Calculated properties

formula  theory  a-axis length [Å]  experiment
full-Heusler Cu2MnIn  r2SCAN meta-GGA  6.174  a = 6.206 Å (L21, 298 K)